Calculated properties

Task: estimate the r2SCAN+U result for m = 8 monophosphate tungsten bronze W₄O₁₀(PO₄).
Answer: mean Bader basin volume (W) 8.8 Å³, mean Bader basin volume (P) 2.8 Å³ and mean Bader basin volume (O) 15.1 Å³

Task: estimate the r2SCAN result for Sc₃Rh₂Ga₉ (space group Immm).
Answer: interband ε2 (3 eV) 16 and interband ε2 (5 eV) 12

Q: What does r2SCAN give for Sr₂GaO₃Cl (space group P4/nmm)?
A: The field gradient Vzz (Ga) is 1.31 ×10²¹ V/m², the field gradient's asymmetry (Ga) is 0.00, the quadrupole coupling size (Ga) is 5.40 MHz, the highest NQR line (Ga) is 2.70 MHz, the field gradient Vzz (Cl) is 0.28 ×10²¹ V/m² and the field gradient's asymmetry (Cl) is 0.00.

Task: estimate the r2SCAN+rVV10 result for RbCuMgS₂ (space group Cmme).
Answer: quadrupole coupling size (Cu) 60.0 MHz, highest NQR line (Cu) 30.6 MHz, field gradient Vzz (Mg) 0.82 ×10²¹ V/m², field gradient's asymmetry (Mg) 0.36, quadrupole coupling size (Mg) 3.96 MHz and highest NQR line (Mg) 1.16 MHz

Task: estimate the r2SCAN+rVV10 result for C₈H₅ClN₄ (space group P1̄).
Answer: energy of formation 0.0 eV per atom

Task: estimate the r2SCAN result for Cu₉Ag (space group Pmmm).
Answer: mean Bader charge (Cu) 0.01 e and mean Bader charge (Ag) -0.12 e

Q: What does r2SCAN give for Hf₃Ni₂CuZn₃ (space group P6̄2m)?
A: The reflectance (450 nm) is 56 %, the reflectance (550 nm) is 57 %, the reflectance (633 nm) is 56 % and the reflectance (650 nm) is 54 %.

Q: What does HSE06 give for CuRhSe₄ (space group P2/m)?
A: The calculated band gap is 0.0 eV.

Task: estimate the r2SCAN+rVV10 result for V₂TeSe₃ (space group Pm).
Answer: field gradient Vzz (Te) 34.2 ×10²¹ V/m² and field gradient's asymmetry (Te) 0.18

Q: What does r2SCAN give for NiAu4Zn5 (space group P4/mmm)?
A: The nearest neighbours (Ni–Zn) is 2.51 Å and the nearest neighbours (Au–Zn) is 2.71 Å.

Q: What does r2SCAN give for CeNi2Zn (space group P63/mmc)?
A: The resistivity times mean free path along worst axis is 30.8 ×10⁻¹⁶ Ω m² and the spin polarisation of current is -16 %.

Task: estimate the HSE06 result for Sr₃CrSn₂O₉ (space group C2/m).
Answer: sizes of the largest moments within atomic spheres (Cr) 1.68 μB

Task: estimate the r2SCAN result for La₂Rh₃PtSn₄ (space group P4̄m2).
Answer: states at the Fermi level 0.73 per eV per atom

Task: estimate the r2SCAN result for Au₄GeBi (space group F4̄3m).
Answer: colour CIELAB (L*) 78, colour CIELAB (a*) 1, colour CIELAB (b*) -2 and colour CIELAB (C*) 2

Q: What does r2SCAN give for Sr₂Au₄Ge₃Bi (space group P4̄m2)?
A: The states at the Fermi level per eV per atom of its element (Sr 4d) is 0.31, the states at the Fermi level per eV per atom of its element (Au 5d) is 0.13, the states at the Fermi level per eV per atom of its element (Ge 4s) is 0.073, the states at the Fermi level per eV per atom of its element (Ge 4p) is 0.54, the states at the Fermi level per eV per atom of its element (Bi 6s) is 0.054 and the states at the Fermi level per eV per atom of its element (Bi 6p) is 0.47.

Task: estimate the r2SCAN+rVV10 result for Ni₂MnTe₆ (space group C2/m).
Answer: states at the Fermi level 0.51 per eV per atom

Q: What does r2SCAN give for Zr₂Mn₃Al (space group P6₃/mmc)?
A: The shear modulus is 78.7 GPa, the Young's modulus is 183 GPa, the Poisson ratio is 0.16, the density is 6.13 g/cm³, the hydrostatic bulk modulus is 89.8 GPa and the universal anisotropy index is 0.04.

Q: What does r2SCAN give for Na₄CrTi₃S₈ (space group R3m)?
A: The energy above hull is 12 meV/atom, the cohesive energy is 4.35 eV/atom and the density is 3.10 g/cm³.

Q: What does r2SCAN give for RhRuF₆ (space group R3̄)?
A: The mean Bader charge (Rh) is 1.67 e, the mean Bader charge (Ru) is 1.91 e and the mean Bader charge (F) is -0.60 e.

Task: estimate the r2SCAN result for YZr₂ (space group Cmcm).
Answer: states at the Fermi level per eV per atom of its element (Y 4d) 0.58 and states at the Fermi level per eV per atom of its element (Zr 4d) 0.96

Q: What does r2SCAN+rVV10 give for CsEuAt₃ (space group Cmcm)?
A: The quadrupole coupling size (Eu) is 38.0 MHz and the highest NQR line (Eu) is 11.2 MHz.

Task: estimate the r2SCAN+rVV10 shifted to the HSE06 gap result for KPb₂Br₅ (space group P2₁/c).
Answer: refractive index at 589 nm (along b) 2.27, refractive index at 589 nm (at 39° from c) 2.28 and refractive index at 589 nm (at 39° from a) 2.29
Experiment gives it a refractive index of 2.247 (monoclinic, at 630 nm, greatest principal value).

Q: What does r2SCAN+U+rVV10 give for Tl₃Mg₂MnCl₉ (space group P3̄m1)?
A: The energy above hull is 16 meV/atom, the density is 4.70 g/cm³ and the formation energy with spin-orbit coupling is -1.626 eV/atom.

Task: estimate the r2SCAN result for magnesium tetraphosphide (space group P4₁2₁2).
Answer: mean electron mass 1.20 electron masses